Computed values

A surface Al atom (bonded to 5 O, and to F of the adsorbate; 1.9 Å below the adsorbate-free surface's top heavy atom) beside intact adsorbed TiF4 on amorphous Al2O3 with 7.2 OH per nm² (coverage 0.90 per nm²) was studied in HSE06 ΔSCF on r²SCAN+rVV10 geometries (remark: its lab check passed, but had no case like this; one small patch, and a learned potential made the glass; the surface is metastable, as it has a lower form; partly dissociated, with a bond stretched by over 18%; its calibration, in a metal, may not carry over; a bond of the surface opens), where its Al 2p3/2 core-electron binding energy (CEBE) from the adsorbate-free substrate's vacuum level on a scale anchored to one measured line equals 79.72 eV.